Simulation summary

cristobalite-type boron arsenate by r2SCAN -> largest Pockels coefficient 2.30 pm/V, largest n3r 11.1 pm/V, largest n3r over the permittivity along the field 2.03 pm/V
Cd₃HgTe₄ (P4̄3m) by r2SCAN and r2SCAN+rVV10 -> largest Pockels coefficient 10.8 pm/V, largest n3r 282 pm/V, largest n3r over the permittivity along the field 21.3 pm/V, refractive index 2.961
Zn(NH₃)CO₃ (Pna2₁) by r2SCAN and r2SCAN+rVV10 -> largest Pockels coefficient 2.55 pm/V, largest n3r 9.36 pm/V, largest n3r over the permittivity along the field 1.88 pm/V
CaZnOS (P63mc) by r2SCAN -> largest Pockels coefficient 3.12 pm/V, largest n3r 25.3 pm/V, largest n3r over the permittivity along the field 2.45 pm/V